Compound  Space group  Functional  Result
K3Tl3ZrO8  R-3m  DFT-r2SCAN  zirconium 4d occupation number per atom 1.7; centroid of the occupied Zr 4d PDOS (E_VBM = 0) -2.70 eV; oxygen 2p occupation number per atom 5.0; centroid of the occupied O 2p PDOS (E_VBM = 0) -1.62 eV
KSmTe₂  R-3m, rhombohedral  r²SCAN+rVV10 shifted to the HSE06 gap  RI (long-wavelength limit) 2.50; high-frequency dielectric constant 6.25; refractive index at 589 nm 2.81; optical anisotropy Δn in the long-wavelength limit 0.179; Δn at 589 nm 0.326; direct absorption onset at α = 1 μm⁻¹ 2.77 eV
Hg4TeSeS2  I-42m  r²SCAN+rVV10  density of states at the Fermi level 0.006 per eV per atom
C₁₇H₁₇FO₂  P-1, triclinic  r²SCAN+rVV10  C45 -0.7 GPa; C46 0.3 GPa; C56 -0.6 GPa